Computed values

r2SCAN+rVV10 run on In₄TeSe₅ [Pm] finished: formation energy = -0.62 eV per atom